We ran DFT (r2SCAN) on Lu4GaNbO10 (Cc) and found that its hole conductivity effective mass (directional harmonic mean) is 6.009 m_0. When Cd6ZnS7 (I-4m2) is calculated with DFT (PBE), the hole conductivity effective mass (directional harmonic mean) is 0.336 m_0. When HfCl4 (hafnium chloride) (P2/c, monoclinic) (under uniaxial strain of -3% in the [001] direction, other dimensions fixed) is calculated with optB88-vdW (remark: doubtful), the hole conductivity effective mass (directional harmonic mean) is 2.413 m_0. We ran DFT (PBE) on Sn7Si5 (tin silicide) (C2, monoclinic) (remark: doubtful: the gap is so narrow that the bands may be inverted) and found that its hole conductivity effective mass (directional harmonic mean) is 0.057 m_0. We ran LAK on Cd3Mg4S4Se3 (R3m, rhombohedral) (remark: doubtful: the differences between the cells may be largely numerical noise or rounding) and found that its hole conductivity effective mass (directional harmonic mean) is 0.546 m_0. We ran PBE+D3(BJ) on In3GaSe2S2 (P3m1, trigonal) and found that its hole conductivity effective mass (directional harmonic mean) is 0.197 m_0, its GH is 16.10 GPa, its isotropic Young's modulus in the Voigt–Reuss–Hill (VRH) scheme is 40.77 GPa, its C11 is 74.27 GPa and its C12 is 23.09 GPa. We ran DFT (LDA) on ordered Hg0.25Zn0.75S (P3m1, trigonal) (+0.75% (0001) biaxial strain) and found that its hole conductivity effective mass (directional harmonic mean) is 0.359 m_0. When PbGe2SiO8 (Cmm2) is calculated with DFT (r2SCAN), the hole conductivity effective mass (directional harmonic mean) is 1.513 m_0. When ordered PbI0.25Br1.75 (Cm, monoclinic) is calculated with DFT (r2SCAN), the hole conductivity effective mass (directional harmonic mean) is 1.042 m_0. When SnGe3Si2N8 (Imm2, orthorhombic) (-2% (001) biaxial strain) is calculated with DFT (PBEsol), the hole conductivity effective mass (directional harmonic mean) is 0.924 m_0, the strain energy is 10.34 meV/atom and the average in-plane normal stress (+ tensile, − compressive) is -8.099 GPa. We ran DFT (LDA) on Li3In2CoO6 (lithium indium cobalt oxide) (C2/m, monoclinic) (remark: doubtful) and found that its hole conductivity effective mass (directional harmonic mean) is 4.891 m_0. When alpha-BeCl2 (Ibam) is calculated with DFT (LDA), the hole conductivity effective mass (directional harmonic mean) is 2.920 m_0. When ordered Sn0.5Si0.5O2 (P-42_1m, tetragonal) is calculated with DFT (PBEsol), the hole conductivity effective mass (directional harmonic mean) is 1.490 m_0, the GH is 129.1 GPa, the isotropic Young's modulus in the Voigt–Reuss–Hill (VRH) scheme is 326.1 GPa, the C11 is 299.2 GPa and the C12 is 168.7 GPa. When a two-dimensional structure of ordered Hf0.5Zr0.5S2 is calculated with GLLB-SC, the hole conductivity effective mass (directional harmonic mean) is 0.315 m_0. We ran DFT (PBE) on NaAgBrI (R3m, rhombohedral) and found that its hole conductivity effective mass (directional harmonic mean) is 0.875 m_0. We ran DFT (PBEsol) on ordered SnS1.75Se0.25 (R3m, rhombohedral) (remark: doubtful) and found that its hole conductivity effective mass (directional harmonic mean) is 0.892 m_0. When wurtzite AlSb (-3% (0001) biaxial strain) is calculated with DFT (PBEsol), the hole conductivity effective mass (directional harmonic mean) is 0.222 m_0, the strain energy is 20.71 meV/atom and the average in-plane normal stress (+ tensile, − compressive) is -3.882 GPa. Experimentally, unstrained AlSb (F-43m) has a hole mass of 0.4 m_e. We ran DFT (PBEsol) on La2ScInO6 (lanthanum scandium indium oxide) (P2_1/c, monoclinic) (+2.4% (001) biaxial strain) and found that its hole conductivity effective mass (directional harmonic mean) is 1.258 m_0, its strain energy is 12.69 meV/atom and its average in-plane normal stress (+ tensile, − compressive) is 6.122 GPa. When Sc2MgCdAl2O8 (Pm, monoclinic) is calculated with DFT (PBE) (remark: doubtful), the hole conductivity effective mass (directional harmonic mean) is 1.669 m_0. When a two-dimensional structure of ordered InCl0.5Br0.5 (+1% in-plane biaxial strain) is calculated with DFT (r2SCAN), the hole conductivity effective mass (directional harmonic mean) is 0.651 m_0, the strain energy is 0.380 meV/atom and the avg. in-plane σ2D (tension > 0) is 0.182 N/m. When Sc2InN3 (scandium indium nitride) (P-3m1, trigonal) (+2% [0001] uniaxial strain) is calculated with DFT (PBEsol), the hole conductivity effective mass (directional harmonic mean) is 0.411 m_0, the strain energy is 5.044 meV/atom and the uniaxial stress (+ tensile, − compressive) is 6.913 GPa. When HfTi2SiO8 (Pm) (+3% uniaxial strain along [010], other dimensions held) is calculated with DFT (LDA) (remark: doubtful: the differences between the cells may be largely numerical noise or rounding), the hole conductivity effective mass (directional harmonic mean) is 1.707 m_0. We ran DFT (PBE) on SnPtS4 (tin platinum sulfide) (P2/m, monoclinic) and found that its hole conductivity effective mass (directional harmonic mean) is 0.484 m_0. We ran DFT (r2SCAN) on ScIn2GaO6 (scandium indium gallium oxide) (R3, rhombohedral) (remark: doubtful) and found that its hole conductivity effective mass (directional harmonic mean) is 1.889 m_0. We ran DFT (PBE) on 15R-ZnS (-3% (0001) biaxial strain) and found that its hole conductivity effective mass (directional harmonic mean) is 0.430 m_0, its strain energy is 18.01 meV/atom and its average in-plane normal stress (+ tensile, − compressive) is -4.772 GPa. Experiment gives unstrained ZnS (phase not stated) a hole mass of 0.58 m_e. We ran DFT (LDA) on TiSn2GeO8 (Cmm2, orthorhombic) and found that its hole conductivity effective mass (directional harmonic mean) is 1.473 m_0. When ScSbSe2Te (R3m) is calculated with DFT (PBEsol) (remark: doubtful: the gap is so narrow that the bands may be inverted), the hole conductivity effective mass (directional harmonic mean) is 0.183 m_0. When InCu7O4 (indium copper oxide) (P2/m, monoclinic) is calculated with DFT (PBE) (remark: doubtful: the gap is so narrow that the bands may be inverted), the hole conductivity effective mass (directional harmonic mean) is 0.966 m_0. We ran DFT (PBEsol) on ScAlO3 (scandium aluminum oxide) (R3m, rhombohedral) (+1% [11-20] uniaxial strain) and found that its hole conductivity effective mass (directional harmonic mean) is 0.876 m_0, its strain energy is 0.634 meV/atom and its uniaxial stress (+ tensile, − compressive) is 2.101 GPa. When wurtzite GaAs (-2.25% [11-20] uniaxial strain) is calculated with DFT (r2SCAN), the hole conductivity effective mass (directional harmonic mean) is 0.143 m_0, the strain energy is 4.720 meV/atom and the uniaxial stress (+ tensile, − compressive) is -2.954 GPa. In experiments on unstrained GaAs (zincblende, F-43m), the hole mass is 0.45 m_e. We ran DFT (PBEsol) on In3AlGa2N6 (indium aluminum gallium nitride) (P31m, trigonal) and found that its hole conductivity effective mass (directional harmonic mean) is 0.252 m_0. When BaZrO2Cl2 (P4mm) (at 4 GPa) is calculated with DFT (PBEsol) (remark: doubtful), the hole conductivity effective mass (directional harmonic mean) is 1.483 m_0.